DFT results

Task: estimate the HSE06 result for Ba2SrWO6 (Fm-3m).
Answer: calculated bandgap 4.3 eV

Q: What does PET-MAD-S 1.6 (machine-learned potential) give for WNbCSi (Pmm2)?
A: The mean atomic volume is 14 A^3/atom.

Q: What does r2SCAN give for Cs3AgBr2 (I4/mmm)?
A: The mean atomic volume is 51 A^3/atom.

Q: What does r2SCAN give for HfZnNiAl (P63mc)?
A: The crystallographic density D_x is 9.058 g/cm³, the average nearest-neighbor distance ⟨d_NN⟩ is 2.540 Å, the cell length a is 4.195 Å, the c lattice constant is 7.927 Å and the average nearest-neighbor distance at the 11-coordinate Zn site is 2.696 Å.

Q: What does r2SCAN give for Sc4HfTiIr6 (C2/m) (-1% equibiaxial strain in (100))?
A: The lowest zone-center optical phonon frequency (negative if imaginary) is 61.05 cm^-1.

Task: estimate the r2SCAN result for Ti2CuGe (P4/mmm) (-0.5% equibiaxial strain in (001)).
Answer: ε_⊥ (normal to the (001) plane) 0.649 %

Task: estimate the MACE-MPA-0+D3(BJ) (machine-learned potential) result for stannite-type Cu2ZnGeS4 (under uniaxial strain of +2.4% in the [001] direction, other dimensions fixed) (remark: without LO-TO splitting).
Answer: highest-frequency Γ mode without LO–TO splitting 342 cm^-1

Q: What does PET-OMat-S+D3(BJ) (machine-learned potential) give for Ca2NbN3 (C2/c) (remark: without LO-TO splitting)?
A: The highest-frequency Γ mode without LO–TO splitting is 737 cm^-1.

Task: estimate the DD-RSH-CAM result for TaCoSn (F-43m) (at the lattice parameters of VCoSn).
Answer: net spin moment 0.0 μB/atom

Q: What does r2SCAN give for TaNb2Mn (Immm) (on the lattice of HfNb2Mn)?
A: The calculated bandgap is 0.0 eV.

Q: What does PBEsol give for LaLi5F8 (I-4m2)?
A: The mean atomic volume is 11 A^3/atom.

Task: estimate the SOGGA result for CsNa4H5 (C2/m).
Answer: direction-averaged hole mass m_h (harmonic mean) 1.228 m_e